First-principles data

r2SCAN+rVV10 run on SnPS3 (2L) finished: normal interface stiffness (Knn) = 37.3 GPa/nm, interfacial shear stiffness = 9.9 GPa/nm, interlayer gap d_gap (nucleus to nucleus) = 3.101 Å
r2SCAN+rVV10 run on LuTe3 (2L) finished: normal interface stiffness (Knn) = 54.7 GPa/nm, interfacial shear stiffness = 14.3 GPa/nm, interlayer gap d_gap (nucleus to nucleus) = 3.732 Å
r2SCAN+rVV10 run on MoCdTeO6 (2L) (remark: this method failed a lab check: normal stiffness) finished: normal interface stiffness (Knn) = 116.6 GPa/nm
r2SCAN+rVV10 run on bilayer CuAlP2Se6 finished: normal interface stiffness (Knn) = 54.7 GPa/nm, interfacial shear stiffness = 13.6 GPa/nm, interlayer gap d_gap (nucleus to nucleus) = 3.335 Å
r2SCAN+rVV10 run on FeBr2 (2L) (remark: this method failed a lab check: normal stiffness) finished: normal interface stiffness (Knn) = 44.9 GPa/nm
r2SCAN+rVV10 run on CrPSe3 (2L) finished: normal interface stiffness (Knn) = 61.9 GPa/nm, interfacial shear stiffness = 6.1 GPa/nm, interlayer gap d_gap (nucleus to nucleus) = 3.165 Å
r2SCAN+rVV10 run on bilayer ThNBr (remark: this method failed a lab check: normal stiffness) finished: normal interface stiffness (Knn) = 41.2 GPa/nm
r2SCAN+rVV10 run on PbSb2Te4 (2L) finished: normal interface stiffness (Knn) = 30.5 GPa/nm, interfacial shear stiffness = 17.5 GPa/nm, interlayer gap d_gap (nucleus to nucleus) = 2.941 Å
r2SCAN+rVV10 run on bilayer Mg2Al2Te5 finished: normal interface stiffness (Knn) = 29.7 GPa/nm, interfacial shear stiffness = 8.3 GPa/nm, interlayer gap d_gap (nucleus to nucleus) = 3.573 Å
r2SCAN+rVV10 run on TaPd2Te2 (2L) finished: normal interface stiffness (Knn) = 46.6 GPa/nm, interfacial shear stiffness = 14.3 GPa/nm, interlayer gap d_gap (nucleus to nucleus) = 3.300 Å
r2SCAN+rVV10 run on bilayer GeAs (remark: this method failed a lab check: normal stiffness) finished: normal interface stiffness (Knn) = 33.9 GPa/nm
r2SCAN+rVV10 run on Nb2AgS4 (2L) finished: normal interface stiffness (Knn) = 77.4 GPa/nm, interfacial shear stiffness = 10.5 GPa/nm, interlayer gap d_gap (nucleus to nucleus) = 3.027 Å
r2SCAN+rVV10 run on Ta2PdS6 (2L) finished: normal interface stiffness (Knn) = 63.4 GPa/nm, interfacial shear stiffness = 26.0 GPa/nm, interlayer gap d_gap (nucleus to nucleus) = 2.273 Å
r2SCAN+rVV10 run on bilayer HfZrS6 finished: normal interface stiffness (Knn) = 63.5 GPa/nm, interfacial shear stiffness = 19.0 GPa/nm, interlayer gap d_gap (nucleus to nucleus) = 3.034 Å
r2SCAN+rVV10 run on bilayer black P (remark: this method failed a lab check: normal stiffness) finished: normal interface stiffness (Knn) = 81.5 GPa/nm
r2SCAN+rVV10 run on RhTeCl (2L) (remark: this method failed a lab check: normal stiffness) finished: normal interface stiffness (Knn) = 45.6 GPa/nm